Simulation summary

With PBE, we obtain for Ni<sub>3</sub>Zn<sub>2</sub>Al in P4/mmm, no. 123 a bulk modulus B of 151 GPa.
With PET-OMAD-S (machine-learned potential), we obtain for VGe<sub>2</sub>Sb in R3m, no. 160 a bulk modulus B of 78 GPa.
With MACE-MPA-0 (machine-learned potential), we obtain for GaAlNP in Pmm2, no. 25 a bulk modulus B of 101 GPa.
Calculations on ZrTaAlC in P-3m1, no. 164 with PET-OMAD-S (machine-learned potential) yield a bulk modulus B of 144 GPa.
Calculations on Al<sub>3</sub>N<sub>2</sub>P in P3m1, no. 156 with AM05 yield a bulk modulus B of 124 GPa.
With PBE, we obtain for InGa<sub>2</sub>AlSb<sub>4</sub> in Cm, no. 8 a bulk modulus B of 43 GPa.
With MACE-MPA-0 (machine-learned potential), we obtain for Y2TaNbO8 in C2 a bulk modulus B of 141 GPa.
Calculations on RuNiAl3 in I4mm with PBEsol yield a bulk modulus B of 170 GPa.
Calculations on TaWCN in Pmm2, no. 25 with PET-OMAD-S (machine-learned potential) yield a bulk modulus B of 343 GPa.
Calculations on PtPd<sub>3</sub>Ge<sub>4</sub> in Cmc2<sub>1</sub>, no. 36 with PET-OMat-S (machine-learned potential) yield a bulk modulus B of 127 GPa.
With MACE-MPA-0 (machine-learned potential), we obtain for BaSrTiSnO6 in Pmmm a bulk modulus B of 149 GPa.
With LDA, we obtain for La<sub>3</sub>LuN<sub>4</sub> in Pm-3m, no. 221 a bulk modulus B of 151 GPa.